First-principles data

Calculations on Cd2BiSbO6 [R3] with DFT (LDA) yield an elastic constant C33 of 131.2 GPa, an elastic constant C44 of 32.26 GPa, a highest zone-centre vibration of the computed cell of 631.8 cm⁻¹, a Poisson's ratio (Hill average) of 0.357, a longitudinal speed of sound in a polycrystal of 4.691 km/s and a transverse speed of sound in a polycrystal of 2.213 km/s.
Calculations on MgCdS2 [R3m] with r2SCAN+D3(BJ)-ATM yield a theoretical smallest direct gap of 2.279 eV.
Calculations on NiAgCuAl4 [Pm] with SevenNet-0 (machine-learned potential) yield a bulk modulus of 108 GPa.
Calculations on a (001) slab of FeB-type lanthanum monosilicide (9.0 Å film) with DFT-PBEsol yield a density of states within about 0.2 eV of the Fermi level of 0.954 states/eV per atom.